Computed values

compound, symmetry, theory, mean atomic volume [Å^3/atom]
La2YSnO (lanthanum yttrium tin oxide), P4/mmm, r²SCAN, 24.7